Calculations on CaMgAu2 [P4/mmm] with DFT-LDA yield a volume of 19.2 Å³/atom.
With vdW-DF-cx, we obtain for Ir5Pt [P4/mmm] a volume of 14.4 Å³/atom.
With DFT-LDA, we obtain for LaPd4Zn [Cmmm] a volume of 17.2 Å³/atom.
With DFT (r2SCAN), we obtain for NbWRuNi [P-1] a volume of 14.3 Å³/atom.
With DFT-LDA, we obtain for GeSi6C [P-42m] a volume of 17.1 Å³/atom.
With HISS, we obtain for Ag2CdVTe4 [I-42m] (-0.5% axial strain in the [001] direction) (remark: doubtful: it relaxed to a cell whose proportions differ from the given one's by over 8%) a volume of 32.2 Å³/atom.
With DFT-LDA, we obtain for Ir4CuPd5 [P2/m] a volume of 13.7 Å³/atom.
Calculations on MoAg2Cu [I4/mmm] with hybrid DFT (HSE06) yield a volume of 15.5 Å³/atom.
Calculations on Li2SnF6 [P-31m] with DFT (r2SCAN) yield a volume of 10.6 Å³/atom.
Calculations on Mo2BC [Amm2] with DFT (r2SCAN) yield a volume of 10.1 Å³/atom.
Calculations on Ta5Co [Cmmm] with DFT (PBEsol) yield a volume of 16.4 Å³/atom.
With PET-OMat-S (machine-learned potential), we obtain for Hf3S [R-3c] a volume of 20.8 Å³/atom.
Calculations on MgAg2SiTe4 [I-42m] (-1% biaxial strain in the (100) plane) with MACE-MPA-0 (machine-learned potential) yield a volume of 32.1 Å³/atom.
With hybrid DFT (HSE06), we obtain for Cu2InGaSe4 [I-42m] a volume of 23.4 Å³/atom.
With AM05, we obtain for Nb3CrC4 [Pm-3m] (+1% biaxial strain in the (001) plane) a volume of 10.8 Å³/atom.
With SevenNet-0 (machine-learned potential), we obtain for YScSe2O6F2 [Pm] a volume of 16.0 Å³/atom.